Simulation summary

Crystal; Space group; Theory; E_g (r2SCAN+SOC) [eV]; lab value
B2 Se4 Sr1; Cc; r²SCAN + SOC; 2.50; -
Zn3In2O6; P1; r²SCAN + SOC; 1.19; Zn3In2O6 (lamellar, wurtzite-type ZnO slabs interspersed with InO3 lamella, R-3m): band gap 2.6 eV
Sr4CeHfO8; P2/m; r²SCAN + SOC; 2.60; -
Ba1 Cr1 O4; Pnma; r²SCAN + SOC; 3.23; band gap 2.63 eV
Ba1 Ca1 O7 V2; Pnma; r²SCAN + SOC; 3.63; -
Cs1 In1 P2 S7; C2; r²SCAN + SOC; 2.46; -
ordered Ba₀.₂₅Sr₀.₇₅Te; Pm3̄m; r²SCAN + SOC; 1.80; -
Hf3Pt3As4; I-43d; r²SCAN + SOC; 1.23; -
C₁₁H₉N₃O; P1̄; r²SCAN + SOC; 2.71; -
C₁₀H₁₆BrN₃; Cc; r²SCAN + SOC; 4.79; -
ordered Cs₀.₅K₁.₅AuH₃; P3̄m1; r²SCAN + SOC; 1.65; -
Hf1 Rb3 S8 Sc3; R3̄m; r²SCAN + SOC; 1.84; -
Bi6 Hf1 O16 P2; C2; r²SCAN + SOC; 3.05; -
Ga7AlSb8; F-43m; r²SCAN + SOC; 0.37; -
Cd1 Ga4 O8 Sr1; Imm2; r²SCAN + SOC; 2.89; -
F6 Pb1 Tl2 Zn1; R3̄; r²SCAN + SOC; 3.55; -
Fr1 S4 Y1; P4/nbm; r²SCAN + SOC; 1.39; -
Ba1 H9 Mn1; P6₃/mmc; r²SCAN + SOC; 3.46; -
Au1 Cu1 O4 Y2; P6̄m2; r²SCAN + SOC; 2.76; -
F6 Fr1 In1 Mg1; Imma; r²SCAN + SOC; 5.45; -
zinc-blende LaN; -; r²SCAN + SOC; 1.43; -
Lu(CH3ON)2(HCO2)3; C2; r²SCAN + SOC; 5.05; -
C₅H₇N₁₁O₆; P1̄; r²SCAN + SOC; 1.95; -
TlHgPS4; P21/m; r²SCAN + SOC; 1.36; -